According to DFT-HSE06, near-interfacial V_O in an amorphous ZrO2/Al2O3 bilayer, both layers amorphous (interface 1, depth 3.2 Å into a-ZrO2, 3 zirconium neighbors) (remark: one site in one model; the glass itself may hold the carrier; a lower structure may be missing; this method missed its lab check; includes rebonding) has a ΔQ between the relaxed geometries of charge states +2 and 0 of 16.4 amu^½ Å. According to DFT-HSE06, interstitial C near the interface of Al2O3 on 4H-SiC(0001) (1.1 Å into the amorphous Al2O3 from interface 1, the Si face, (0001), of 4H-SiC against Al2O3, bonded to 1 Al + 2 O at charge +2, bonded to 3 Al + 1 O at charge -2) (remark: one site in one model; includes a wider rearrangement of the stack; the defect moves or rebonds away from this site; not converged with the cell's size; its depth differs with its charge; this method missed its lab check; includes rebonding) has a ΔQ between the relaxed geometries of charge states 0 and -2 of 19.8 amu^½ Å. According to DFT-HSE06, Ge-site Co (Co_Ge) in argutite (germanium(IV) oxide) (total magnetic moment 0 μB for q = -1 and 1 μB for q = -2, metastable configuration at q = -2) (remark: a lower electronic state was found) has a mass-weighted atomic displacement between the relaxed -1 and -2 charge states of 1.22 amu^½ Å and a largest shift in atomic position between the relaxed -1 and -2 charge states of 0.11 Å. At the DD-r²SCAN level, the vacancy-Mg pair (v_Ga–Mg_Ga) in beta-gallium sesquioxide (first Ga site 4-coordinate by O, mean 1.84 Å, second Ga site 6-coordinate by O, mean 2.00 Å, spin-only moments 2 μB (charge -2) and 1 μB (charge -3), charge -3 in a higher-lying local minimum) (remark: the pair isn't bound at some charges; its two charges lie on unlike sites) shows a mass-weighted atomic displacement between the relaxed -2 and -3 charge states of 2.43 amu^½ Å and a largest shift in atomic position between the relaxed -2 and -3 charge states of 0.17 Å.